DFT results

Within r2SCAN ΔSCF, a Ga atom (with a share of the trapped electrons; neighbours O at 1.88 and 1.88 Å; nearest metal Zn at 2.49 Å; 1.68 Å from the defect) at an O vacancy (charge 0; the missing O was bonded to 1 In, 1 Ga and 2 Zn; nearest metals Ga at 1.7 Å, Zn at 1.7 Å, In at 2.6 Å, Zn at 2.8 Å and Ga at 3.7 Å) in a-InGaZnO4 (cooling rate 3 K/ps) (remark: not checked against measurements; a learned potential made the glass) is found to have a Ga 2p BE shift vs. mean Ga BE of the defect-free film of 0.03 eV.